DFT results

Formula & Space group & Functional & Remark & Excess enthalpy over a mechanical mixture of Fm-3m GeTe and Fm-3m GeSe [meV/atom] \\
\hline
Ge$_4$Se$_3$Te & Pm-3m & rev-vdW-DF2 & doubtful: the cell and its end members may not have kept one structure & 25.67 \\